With rev-vdW-DF2, we obtain for Ta2Te3 (space group C2/m, #12) a density of 9.43 g/cm³, an energy above competing phases of -9 meV/atom and a states at Fermi level of 0.48 per eV per atom.
Calculations on the (116) ZnZr2 surface (space group I4/mmm, #139) with r2SCAN+rVV10 yield a surface energy of 2.00 J/m².
With Kwant, on bands from HSE06 with spin-orbit coupling, we obtain for MoMgN2 (space group P63/mmc, #194) (remark: or more, for an indirect gap, without phonons) a tunnelling resistance at zero bias of 5 log₁₀ of Ω cm².
With r2SCAN, for the best-conducting or the mean polarisation, we obtain for Rh2In5 (space group P63/mmc) (remark: above a zero of ε1 at 0.25 eV that is too damped to count) an energy of the lowest plasmon for the best-conducting or the mean polarisation of 12.63 eV.
With r²SCAN, we obtain for Ti2CrTe4 (space group C2/m, #12) a volume of 25.3 Å³ per atom.
With r²SCAN, we obtain for ZrScGe4 (space group Pmmn, #59) a calculated band gap of 0.00 eV.
Calculations on Ag2MgCa6 (space group Immm, #71) with r²SCAN yield a bulk modulus of 26 GPa.
Calculations on K2GeH6 (space group Fm-3m, #225) with r2SCAN+rVV10 yield a formation energy of -0.10 eV per atom.
Calculations on Ba2ZnTeO6 (space group Fm-3m) with r²SCAN yield a volume of 13.5 Å³ per atom.
Calculations on Bi2Mg4O9 (space group P-3c1) with phonons at Γ and the response to a field (r2SCAN) yield a static permittivity, as AMSET was given it of 11.1 and a polar phonon's effective energy of 69 meV.
Calculations on the (111) CoTiZr surface (space group Pnma, #62) (spin-unpolarized) with r²SCAN yield a surface energy of 2.19 J/m².
Calculations on VO5P (space group P4/n, #85) with r²SCAN yield a net magnetic moment of 0.00 μB per atom.